First-principles data

As measured, CrN (NaCl type, Fm-3m) has a density of 6.1 g/cm³ (X-ray density, X-ray powder diffraction) and a cohesive energy of 5.14 eV per atom. GGA-PBE gives rock-salt CrN (NM calculation) a ρ of 6.61 g/cm^3, a cohesive energy of 4.91 eV atom⁻¹ and a density of states at the Fermi level of 1.80 per eV per atom.

r²SCAN+rVV10 gives PbRb₂Cl₆ [Fm3̄m] a ρ of 3.77 g/cm^3, a decomposition energy ΔEd (compound minus competing phases) of -46 meV per atom and a cohesive energy of 3.04 eV atom⁻¹.

r²SCAN predicts that K₃VO₈ [I4̄2m] (NM calculation) has a ρ of 2.88 g/cm^3 and a cohesive energy of 3.93 eV atom⁻¹.

In experiments on Li2Si2O5 (Cc), the density is 2.454 g/cm³. r²SCAN predicts that Li2Si2O5 [C2/c] has a ρ of 2.53 g/cm^3, a decomposition energy ΔEd (compound minus competing phases) of 9 meV per atom and a cohesive energy of 5.79 eV atom⁻¹.

Experiment gives V2ThO7 (α) a density of 4.6 g/cm³. r²SCAN predicts that V₂ThO₇ [I4/mmm] has a ρ of 6.07 g/cm^3, a decomposition energy ΔEd (compound minus competing phases) of 117 meV per atom and a cohesive energy of 6.44 eV atom⁻¹.

r²SCAN gives HfAc₃As₅ [P6̄2m] a ρ of 8.55 g/cm^3, a cohesive energy of 4.92 eV atom⁻¹ and a density of states at the Fermi level of 0.204 per eV per atom.

r²SCAN+rVV10 gives Tl₃SbS₃ [R3m] a ρ of 7.06 g/cm^3, a decomposition energy ΔEd (compound minus competing phases) of 55 meV per atom and a cohesive energy of 3.10 eV atom⁻¹.

In experiments on LaGe2 (I41/amd), the density is 7.059 g/cm³ (α-ThSi2 type, pycnometric). r²SCAN gives α-ThSi2-type LaGe2 [I41/amd] a ρ of 6.52 g/cm^3, a decomposition energy ΔEd (compound minus competing phases) of 14 meV per atom, a cohesive energy of 4.64 eV atom⁻¹ and a density of states at the Fermi level of 0.39 per eV per atom.